Simulation summary

Cr2Mo3C2N3 in I4mm, No. 107 | DFT-PBEsol | net magnetic moment: 0.38 μB per atom